| Crystal | Space group | Theory | T_c (aniso. Eliashberg) [K] |
|---|---|---|---|
| PtSrGe2As | I4mm, no. 107 | anisotropic Eliashberg theory in PBEsol | 0.0 |
| Fe4ThYGe4 | P4/mmm, no. 123 | anisotropic Eliashberg theory in PBEsol | 0.0 |